DFT results

formula & symmetry & case & functional & result \\
\hline
CaPt4Sn & F-43m & 119Sn Mössbauer spectrum & r2SCAN & Sn isomer shift relative to CaSnO$_{3}$ or SnO$_{2}$ 2.66 mm/s; ΔE$_{Q}$(Sn) 0.00 mm/s \\
SnAu$_{3}$Mg$_{4}$ & R-3m & Sn-119 Mossbauer data & r2SCAN & Sn isomer shift relative to CaSnO$_{3}$ or SnO$_{2}$ 2.29 mm/s; ΔE$_{Q}$(Sn) -0.21 mm/s; principal component of the electric field gradient at the tin site 2.48 ×10²¹ V/m²; asymmetry parameter of the electric field gradient at Sn 0.00 \\